DFT results

Formula & Symmetry & Method & Remark & Result \\
\hline
VW2MoSi8 & Cmmm & PET-OMat-S (machine-learned potential) & - & E_f -0.40 eV/atom \\
Pb2BeSSe2 & #44 & GGA-PBEsol & without LO-TO splitting & maximum zone-center phonon frequency (no LO-TO splitting) 303 cm-1 \\